[r2SCAN] Al₄La in I4/mmm, elements: metals: E_form of the lowest-energy stoichiometric antisite pair = 3.05 eV
[r2SCAN] HgCu₂O₄ in Pbcm: E_form of the lowest-energy stoichiometric antisite pair = 1.53 eV
[r2SCAN+rVV10] hexagonal GaTe in P63/mmc, elements: metals: E_form of the lowest-energy stoichiometric antisite pair = 3.11 eV
[r2SCAN] MnOs₂Si in Fm3̄m, elements: metals: E_form of the lowest-energy stoichiometric antisite pair = 0.50 eV
[r2SCAN] Ti₅Si₄ in P4₁2₁2, elements: metals: E_form of the lowest-energy stoichiometric antisite pair = 3.69 eV
[r2SCAN] IrNa₂N in P3₁12, elements: metals: E_form of the lowest-energy stoichiometric antisite pair = 2.26 eV
[r2SCAN] Heusler VRu₂Si, elements: metals: E_form of the lowest-energy stoichiometric antisite pair = 0.85 eV
[r2SCAN] SnAu₂SrS₄ in C222₁, elements: metals: E_form of the lowest-energy stoichiometric antisite pair = 1.68 eV